First-principles data

At the HSE06 level, interstitial O near the interface of SiO2 on the polar faces of 4H-SiC (2.0 Å into the amorphous SiO2 from interface 2, the C face, (000-1), of 4H-SiC against SiO2, bonded to 1 O + 1 Si at charge 0, bonded to 2 Si at charge -2) (remark: one site in one model; shallow levels aren't counted; its rebonding leaves an atom further out short of a bond; its depth differs with its charge) shows a stable charge with the Fermi level at the VBM of 4H-SiC of 0.00 e and a stable charge with the Fermi level at the CBM of 4H-SiC of -2 e.